crystal & symmetry & case & theory & remark & result \\
\hline
amorphous In-Ga-Zn oxide (In:Ga:Zn = 2:3:1) & - & Ga atom (bonded to 5 O; 2.59 Å from the defect) at interstitial H (charge +1; as a hydroxyl; nearest metals Ga at 2.6 Å, Zn at 2.6 Å, Ga at 2.6 Å, Ga at 2.9 Å and Ga at 3.3 Å) & r²SCAN & not checked against measurements; a learned potential made the glass; without the cell's charged background, about 0.2 eV higher per unit of positive charge; with the core hole its sign may differ & Ga 1s BE shift (initial state only) vs. mean Ga BE of the defect-free film 0.19 eV; ΔEB(Ga 1s, initial state) with respect to the same site in the defect-free cell 0.37 eV \\
the gas-phase reaction YMe3 + H2O → YMe2(OH) + CH4 & - & - & ωB97M(2)//PBE0-D3(BJ) & not checked against measurements & ΔH_rxn at 298 K -205.6 kJ mol⁻¹ \\
low-density a-InGaZnO₄ (ρ = 4.75 g/cm³) & - & In atom (neighbours O at 2.07, 2.08, 2.09, 2.26 and 2.49 Å; nearest metal Ga at 3.21 Å; 2.81 Å from the defect) at interstitial H (charge +1; as a hydroxyl; nearest metals In at 2.7 Å, In at 2.8 Å, Zn at 2.9 Å, In at 3.2 Å and In at 3.6 Å) & HSE06 ΔSCF on r2SCAN geometries & not checked against measurements; a learned potential made the glass; includes a lasting rearrangement of the glass; without the cell's charged background, about 0.2 eV higher per unit of positive charge & indium 3d core-level binding energy minus its mean value in the film without defects 0.49 eV \\
gas-phase reaction ZnMe(NHMe) → ZnHMe + HN=CH2 & - & - & transition-state theory on CCSD(T)//PBE0-D3(BJ) & not checked against measurements & log10 k∞ (s⁻¹) at 200 °C -7.2; log10 k∞ (s⁻¹) at 300 °C -3.7; log10 k∞ (s⁻¹) at 400 °C -1.2 \\
the reaction TiI* + H* → Ti* + HI* on Al-terminated Al3Ti(110) & - & - & harmonic transition-state theory on RPBE//rev-vdW-DF2 & a lower minimum lies just before the saddle & lg(kf/s⁻¹) at 200 °C, site-normalised, unit coverages -9.0; lg(kf/s⁻¹) at 300 °C, site-normalised, unit coverages -5.1; lg(kf/s⁻¹) at 400 °C, site-normalised, unit coverages -2.3 \\
the aqueous cleavage of the Si-C bond of SiF3-CH3 (a cluster model of a low-k organosilicate) by acid hydrolysis with H3O⁺ & - & 6 further explicit waters, etchant at 1 mol/L, associative path & ωB97M-V/SMD//B3LYP-D4 & this method missed its lab check; probably too high, as the hydronium must stay beside the bond & ΔG‡ at 25 °C (maximum rise in G from the reactants or any prior minimum) 156.8 kJ mol⁻¹; log10 of the Eyring rate constant per bond (s⁻¹) at 25 °C and 1 M etchant -14.7; log_10 of the per-bond second-order Eyring rate constant (M⁻¹ s⁻¹) at 25 °C in the dilute limit -14.7 \\
TiN & Fm-3m & Co migration by the interstitial mechanism & r²SCAN & - & QTAIM charge of Co in the ground-state configuration 0.32 e; magnetic moment of Co in the lowest-energy state 0.0 Bohr magnetons; ΔV_rel (ground state) 15.3 Å3; shortest Co-N distance in the lowest-energy state 1.92 Å; shortest Co-Ti distance in the lowest-energy state 2.14 Å \\
the reaction CH3C(O)CHC(CH2)O* + O* → CH2C(O)CHC(CH2)O* + OH* on Ru(10-15) & - & - & optB88-vdW//rev-vdW-DF2 & the same calculation in rev-vdW-DF2 missed its lab check & transition-state energy relative to the separately adsorbed reactants 1.46 eV \\
gas-phase dissociative ionization e⁻ + V(NEtMe)3 → V(NEtMe)2 + NEtMe⁺ (rearranged) + 2 e⁻ & - & - & r2SCAN-D4//ωB97X-D3(BJ) & not checked against measurements & thermochemical threshold at 0 K 8.49 eV \\
bare (010) surface of NiSi (space group Pnma, b < a and b < c) & - & Cl atom (bonded to Si of the surface) of reacted SiHCl3 (split into Cl2HSi (on Ni and Si) and Cl (on Si)), areal coverage of 0.89 per square nanometer & r2SCAN+rVV10 & the thin slab distorts; the surface is metastable, as it has a lower form; other products may be lower & chlorine–silicon bond distance to the surface 2.11 Å; z − z(top heavy atom of the adsorbate-free surface) 2.0 Å \\
decomposition of adsorbed SiI₂OC(CH₃)(CHC(CH₃)(O)) to adsorbed SiIOC(CH₃)(CHC(CH₃)(O)) and an adsorbed iodine atom on the silicon-terminated (011) surface of IrSi (indexed with b < a < c) & - & - & RPBE//rev-vdW-DF2 & not checked against measurements & ΔE of reaction with adsorbates at infinite separation -1.01 eV \\
F-Si(110) surface with each top Si atom singly terminated & - & etch step (*Si)(*SiF)2SiF + HF(g) → (*Si)(*SiF)SiF2 + *SiHF (HF breaking the Si-Si chain bond), 1.25 nm² surface cell & RPBE//r2SCAN+rVV10 & not checked against measurements & binding energy of the reactant to the surface (negative if bound) 0.06 eV; E(product) − E(separated reactants) 0.41 eV \\